Computed values

- amorphous HfO2 surface with an OH density of 6.7 nm⁻², GaCl3 adsorbed on a full inhibitor layer of (dimethylamino)trimethylsilane (bound by SiMe3(NMe2) + H* → SiC3H9* + C2H7N; 2.5 per nm²), 1.19 nm² cell, gas at 10 Pa: transition-state theory on optB88-vdW//r2SCAN+rVV10 (remark: not checked against measurements; one patch of a glass that a learned potential made; with estimated vibrations) log10 θ_mol,eq (fractional, non-reactive) at 250 °C 0.0
- Cu(111) (clean surface), reaction [C6H6N]* + Si(NCO)4 → NCO* + [C6H6N]Si(NCO)3 at a full inhibitor layer of aniline (bound by aniline → C6H6N* + ½ H2; 5.4 per nm²), 1.48 nm² cell: rev-vdW-DF2//r2SCAN+rVV10 (remark: not checked against measurements; a higher saddle may lie on the way; a surface atom is drawn up, over an unknown barrier; an unconfirmed saddle) E_TS relative to the separated reactants 1.59 eV, activation barrier relative to the adsorbed state 1.97 eV
- Ru(0001) (clean surface), reaction Hf(NMe2)4 → Hf(NMe2)3* + NMe2* (Hf(NMe2)4 = tetrakis(dimethylamido)hafnium) at a full inhibitor layer of phenol (bound by phenol → C6H5O* + ½ H2; 2.5 per nm²), less one molecule per cell,, 1.57 nm² cell: r2SCAN+rVV10 (remark: the inhibitors move aside, over an unknown barrier) Bader partial charge on the reacting Hf atom in the transition-state structure 2.38 e, Bader partial charge on the reacting N atom in the transition-state structure -1.09 e
- (2×1)-O/Mo(110) with 1/2 ML of O at 3-fold sites, reaction MoCl5 → MoCl4* + Cl* at a full inhibitor layer of butanethiol (bound by BuSH → C4H9S* + ½ H2; 5.0 per nm²), less one molecule per cell,, 1.82 nm² cell, gas at 10 Pa: transition-state theory on r2SCAN+rVV10 (remark: not checked against measurements; a product has no bond to the surface, and might desorb; an unconfirmed saddle; each molecule is taken to wait as the bound ion; the adsorbed precursor is ionized, so this holds only at about one per cell; the product can fall back, so it assumes a further step that takes 1 s; the reference layer relaxed to a lower form; with estimated vibrations) log10 of the net turnover frequency in s⁻¹ at 250 °C, neglecting competing reactions -0.1, log10 of the net turnover frequency in s⁻¹ at 400 °C, neglecting competing reactions -1.6, log10 of the net turnover frequency in s⁻¹ at 550 °C, neglecting competing reactions -3.8
- pristine (100) surface of TiN, iodoethane adsorbed, 1.16 nm² cell, gas at 10 Pa: transition-state theory on rev-vdW-DF2//r2SCAN+rVV10 (remark: not checked against measurements) log10 θ_mol,eq (fractional, non-reactive) at 250 °C -7.1
- bare Mo(110) versus chlorinated monoclinic HfO2(-111), with 2.3 terminal Cl and 6.9 bridging Cl per nm², initial uptake of bis(ethylbenzene)molybdenum with no inhibitor, precursor at 10 Pa: transition-state theory on rev-vdW-DF2//r2SCAN+rVV10 (no better than guessing on published processes) (remark: this method missed its lab check on sticking probabilities; first steps on ideal surfaces, not a film's selectivity; this approach missed its lab check on selectivity; uptake on Mo(110) may be too high; uptake on chlorinated HfO2 may be too low) decadic logarithm of the precursor uptake rate on Mo(110) divided by that on chlorinated HfO2 at 150 °C 16.6, decadic logarithm of the precursor uptake rate on Mo(110) divided by that on chlorinated HfO2 at 250 °C 14.3, decadic logarithm of the precursor uptake rate on Mo(110) divided by that on chlorinated HfO2 at 350 °C 12.7
- amorphous SiO2 surface with an OH density of 4.1 nm⁻², reaction O-[C3H9Si]* + ZrCp(NMe2)3 → O-Zr(C5H5)(NMe2)2* + [C3H9Si]NMe2 (ZrCp(NMe2)3 = (cyclopentadienyl)tris(dimethylamido)zirconium) at a full inhibitor layer of (dimethylamino)trimethylsilane (bound by SiMe3(NMe2) + H* → SiC3H9* + C2H7N; 2.8 per nm²), less one molecule per cell,, 1.45 nm² cell: ωB97M-V//r2SCAN+rVV10 (remark: not checked against measurements; a higher saddle may lie on the way; from a constrained structure, not a true saddle; one patch of a glass that a learned potential made; the slab has a lower form) E_TS relative to the separated reactants 1.78 eV, activation barrier relative to the adsorbed state 2.61 eV
- rutile SnO2(110) bearing 4.7 on-top (terminal) OH and 4.7 bridging OH per square nanometre, tetrakis(dimethylamido)hafnium adsorbed, 1.29 nm² cell: transition-state theory on optB88-vdW//r2SCAN+rVV10 (remark: not checked against measurements; a lower, reacted state exists; an electron probably moves on adsorption; sensitive to the slab's thickness) Arrhenius E_des for intact molecular desorption at 250 °C 1.56 eV, log10[k_des,mol (s⁻¹)] at 150 °C 2.2, log10[k_des,mol (s⁻¹)] at 250 °C 5.8, log10[k_des,mol (s⁻¹)] at 350 °C 8.2, log10[k_des,mol (s⁻¹)] at 450 °C 9.9